compound	case	theory	remark	minimum migration energy for one hop [eV]
single interstitial Pd atom in a-Ni50Ta50	relaxed from the largest voids, mean over sites	r2SCAN	this method missed its lab check; a learned potential made the glass; single hops understate the barrier to diffusion	1.79